First-principles data

Q: What does r2SCAN give for the (01-11) face of barium tin oxide (Ba4SnO6) in R-3c?
A: The E_surf is 0.8 J/m2.